Simulation summary

When substitutional Cu on the Ni site (Cu_Ni) in V₇Ni (Im3̄m, #229) (1 in 4) is calculated with PBEsol, the electronic DOS in a window of about ±0.4 eV centered on the Fermi energy is 1.341 states/eV per atom.
We ran PBEsol on substitutional Pb on the Cd site (PbCd) in YbCd (Pm3̄m, #221) (1 in 16) and found that its electronic DOS in a window of about ±0.4 eV centered on the Fermi energy is 5.466 states/eV per atom.
When CaPd₂Zn₂ (I4/mmm, #139) is calculated with r2SCAN+SOC, the electronic DOS in a window of about ±0.4 eV centered on the Fermi energy is 0.316 states/eV per atom.
We ran PBEsol on neutral Pt on the Al site (PtAl) in SrPtAl₂Si (I4mm, #107) (25-atom cell) and found that its electronic DOS in a window of about ±0.4 eV centered on the Fermi energy is 0.358 states/eV per atom.
When Nb substituting for Ta in TaNi3 (P63/mmc) (1 in 6) is calculated with GAM, the electronic DOS in a window of about ±0.4 eV centered on the Fermi energy is 0.647 states/eV per atom.
When a neutral vacant Y site (VY) (next to 5 Al, 6 Y and 4 Zn) in Y₃Zn₂Al₃ (Cmcm, #63) (48-atom cell) is calculated with LDA, the electronic DOS in a window of about ±0.4 eV centered on the Fermi energy is 0.671 states/eV per atom.
We ran r2SCAN on a neutral vacant P site (VP) in BaPd₄SnP₂ (P4/mmm, #123) (32-atom cell) and found that its electronic DOS in a window of about ±0.4 eV centered on the Fermi energy is 0.523 states/eV per atom.
We ran r2SCAN+D3(BJ)-ATM on substitutional Al on the Zn site (AlZn) in Sc₄Ru₂ZnGa (R3̄m, #166) (1 in 4) and found that its electronic DOS in a window of about ±0.4 eV centered on the Fermi energy is 0.497 states/eV per atom.
When a neutral Sb interstitial in LaRhSb2 (C2/m) (32-atom cell) is calculated with TM, the electronic DOS in a window of about ±0.4 eV centered on the Fermi energy is 0.555 states/eV per atom.
We ran PBEsol on substitutional Mo on the Sn site (Mo_Sn) in A15 V₃Sn (1 in 8) and found that its electronic DOS in a window of about ±0.4 eV centered on the Fermi energy is 1.235 states/eV per atom.
We ran PBEsol on Cu substituting for Ru in RuCoNi2 (P-6m2) (25% Cu) and found that its electronic DOS in a window of about ±0.4 eV centered on the Fermi energy is 1.300 states/eV per atom, its electron spin polarization in an energy window around EF is -37.88 %, its total spin magnetic moment of the cell is 11.88 μ_B and its largest atomic spin magnetic moment is 1.775 μ_B.
When a neutral O interstitial (Oᵢ) in YCu₇O₁₂ (Im3̄, #204) (40-atom cell) is calculated with HSE12 (remark: doubtful: the cells may be in different spin or electronic states, so their differences needn't come from the stated change), the electronic DOS in a window of about ±0.4 eV centered on the Fermi energy is 0.124 states/eV per atom.
We ran rMS-RPBEl on CaAu₃Sn₃ (P2₁/m, #11) and found that its electronic DOS in a window of about ±0.4 eV centered on the Fermi energy is 0.399 states/eV per atom.
We ran HSE06 on a neutral vacant Ti site (VTi) (site 5 of 5) in Ti₄Ir₃ (P1̄, #2) (28-atom cell) and found that its electronic DOS in a window of about ±0.4 eV centered on the Fermi energy is 0.550 states/eV per atom.
We ran r2SCAN+SOC on an ultrathin sheet of TiSn₂TaS₈ and found that its electronic DOS in a window of about ±0.4 eV centered on the Fermi energy is 0.219 states/eV per atom.
When RhPt₂In₄ (C2/m, #12) is calculated with HSE06, the electronic DOS in a window of about ±0.4 eV centered on the Fermi energy is 0.347 states/eV per atom.